DFT results

With DFT-r2SCAN, we obtain for a (001)-oriented CrRu3 surface in Pmmn, No. 59 (9.2 Å film) a surface energy of 2.72 J/m².
Calculations on a (10-10)-oriented ZrPd4Al3 surface in R-3m, No. 166 (5.0 Å film) with PET-OMat-S (machine-learned potential) yield a surface energy of 1.31 J/m².
Calculations on a (110)-oriented AuInSn surface in F-43m, No. 216 (9.3 Å film) with DFT-r2SCAN yield a surface energy of 0.53 J/m².
Calculations on a (001)-oriented Sc2GaSn3 surface in I41/amd, No. 141 (15.1 Å film) with DFT-PBEsol yield a surface energy of 1.00 J/m².
With DFT-HSE06, we obtain for the (10-10) surface of MnNi3Ga2 in P-3m1 (3.5 Å film) (remark: doubtful: it includes the strain energy of another functional's geometry) a surface energy of 1.78 J/m².
With DFT-PBEsol, we obtain for the (100) surface of BaAu2GaAl in P4/nmm (4.6 Å film) a surface energy of 0.82 J/m².
Calculations on a (10-10)-oriented Mg3Y2Cu surface in P63/mmc, No. 194 (15.2 Å film) with DFT-PBEsol yield a surface energy of 0.98 J/m².
With PET-OMat-S+D3(BJ) (machine-learned potential), we obtain for the (001) surface of CsYbI3 in Pnma (16.6 Å film) a surface energy of 0.31 J/m².